First-principles data

crystal & symmetry & method & result & measured \\
\hline
BiScTe$_{2}$ & No. 166 & r2SCAN & density 6.98 g/cm³; energy above competing phases 344 meV/atom; cohesive energy 3.33 eV/atom; states at Fermi level 0.65 per eV per atom & - \\
LiAl$_{5}$S$_{8}$ & No. 216 & r2SCAN & density 2.64 g/cm³; energy above competing phases 5 meV/atom; cohesive energy 4.39 eV/atom & Li0.5Al2.5S4 (alloy, spinel, Fd-3m): density = 2.65 g/cm³ (X-ray density) \\
Cu$_{6}$InB$_{6}$Se$_{6}$ & No. 2 & r2SCAN & density 5.66 g/cm³; cohesive energy 4.29 eV/atom & - \\
Cu$_{2}$Ta$_{4}$O$_{11}$ & No. 40 & r2SCAN & density 8.10 g/cm³; energy above competing phases 61 meV/atom; cohesive energy 6.74 eV/atom & - \\